Simulation summary

Crystal & Symmetry & Case & Theory & Remark & Result \\
\hline
BaHgGeSe4 & Ama2, #40 & substitutional silicon impurity at the germanium site, 1 of 4 replaced & PBE+D3(BJ) & doubtful: it includes the strain energy of another functional's geometry & substitutional energy -0.6 eV \\
Ga2AlBSb4 & R3m, #160 & neutral antimony self-interstitial, 32 atoms per supercell & DFT (LDA) & - & density of states within about 0.4 eV of the Fermi energy 0.132 states/eV per atom \\
PtCoO2 & R-3m & (11-20) surface, 4.2 Å film & DFT-PBEsol & - & electron work function 4.8 eV \\
HfSnS2Se2 & Pm, #6 & substitutional titanium impurity at the hafnium site, 1 of 4 replaced & PBE+D3(BJ) & - & lattice parameter a 5.944 Å; lattice constant b 3.645 Å; cell length c 6.510 Å; average nearest-neighbor distance at the 6-coordinate dopant site 2.530 Å; relative change in mean atomic volume -1.664 % \\